Simulation summary

ZnAuNi2, (100) thin film, roughly 8 angstroms thick, using the ordered phase's crystallographic axes, outermost gold atoms replaced by silver / DFT-PBEsol (remark: doubtful: the cells may differ in a second way, such as a distortion that only some of them made, so their differences needn't come from the stated change) / work function: 4.76 eV
IrW, (110) thin film, parent-cubic {100} orientation, with a thickness of about 8 Å / WC / work function: 4.94 eV
PtWNb6 (100) (I4/mmm), 11.4-Å-thick slab / DFT-HSE06 / work function: 4.43 eV
TiZrSe2Te2 (P2/m), 2D sheet, number of layers: 1 / r2SCAN+SOC / work function: 5.11 eV
AuCaSr2 (010) (Pnma), 20.6-Å-thick slab / HSE12s / work function: 2.58 eV
ScTiCo2 (Fm-3m), (110) surface, 8.5 Å film / optPBE-vdW / work function: 4.09 eV
GaNi2Mg (110) (P4/mmm), 8.3-Å-thick slab / DFT (LDA) / work function: 4.44 eV
Nb2HfGe (001) (Cmcm), 8.1-Å-thick slab / DFT-PBEsol / work function: 4.26 eV
BiCuSr (11-20) (P-6m2), 18.2-Å-thick slab / r2SCAN+rVV10+SOC / work function: 3.40 eV
InAg3 (100) (I4/mmm), 8.3-Å-thick slab / optB88-vdW / work function: 4.29 eV
D019 Ir3W (10-10) (P6_3/mmc), 4.8-Å-thick slab / DFT (LDA) / work function: 5.09 eV
Cu2PtRh (11-20) (R3m), 8.0-Å-thick slab / DFT-HSE06 / work function: 4.56 eV
GaNi4Zr2Sb (10-10) (P-3m1), 3.6-Å-thick slab / DFT-PBEsol / work function: 3.73 eV
platinum (10-11) (P6_3/mmc), 8.6-Å-thick slab / r2SCAN+SOC / work function: 5.56 eV; vs experiment: Pt (Fm-3m): work function 5.64 eV (polycrystal, photoelectric effect)
Al5Cu4Rh, (110) thin film, parent-cubic {310} orientation, with a thickness of about 9 Å / MGGAC / work function: 4.32 eV
TiSc4N5 (110) (I4/mmm), 6.6-Å-thick slab / DFT-HSE06 (remark: doubtful) / work function: 2.27 eV